Simulation summary

- intermetallic Ho2NiAl8 in P4/mmm: r2SCAN density 5.17 g/cm³, energy above competing phases 19 meV/atom, states at Fermi level 0.26 per eV per atom
- intermetallic Sc31WAg32 in Im-3m: r2SCAN density 6.60 g/cm³, energy above competing phases 42 meV/atom, cohesive energy 3.73 eV/atom, states at Fermi level 0.71 per eV per atom
- CuHg2BSe4 in I-4: r2SCAN+rVV10 density 7.43 g/cm³, energy above competing phases 38 meV/atom, cohesive energy 3.02 eV/atom, states at Fermi level 0.00 per eV per atom
- Hf3GaC (hafnium gallium carbide) in Cmcm: r2SCAN density 12.09 g/cm³, energy above competing phases -32 meV/atom, cohesive energy 6.68 eV/atom, states at Fermi level 0.47 per eV per atom
- SrCa5O6 (strontium calcium oxide) in C2/m: r2SCAN density 3.70 g/cm³, energy above competing phases 19 meV/atom, cohesive energy 5.60 eV/atom
- Sr5Ga6O14 in P21/c: r2SCAN+rVV10 density 5.00 g/cm³, energy above competing phases 1 meV/atom, cohesive energy 5.32 eV/atom
- InAlSe3 (indium aluminum selenide) in P61: r2SCAN+rVV10 density 4.73 g/cm³, energy above competing phases -13 meV/atom, cohesive energy 3.74 eV/atom
- intermetallic Fe4Co5 in I4/mmm: r2SCAN density 8.41 g/cm³, energy above competing phases 51 meV/atom, cohesive energy 4.84 eV/atom, states at Fermi level 0.60 per eV per atom
- In16Ge15RuTe48 in P31m: r2SCAN+rVV10 density 5.98 g/cm³, energy above competing phases 29 meV/atom, cohesive energy 3.12 eV/atom
- La3BiTe2 (lanthanum bismuth telluride) in Cmmm: r2SCAN+rVV10 density 7.05 g/cm³, energy above competing phases 0 meV/atom, cohesive energy 5.05 eV/atom, states at Fermi level 0.52 per eV per atom
- scheelite-type sodium yttrium molybdate in I-4: r2SCAN density 4.74 g/cm³, energy above competing phases -29 meV/atom, cohesive energy 5.89 eV/atom
- Y3ThBi4 in Cmmm: r2SCAN+rVV10 density 8.71 g/cm³, energy above competing phases 2 meV/atom, cohesive energy 4.75 eV/atom, states at Fermi level 0.29 per eV per atom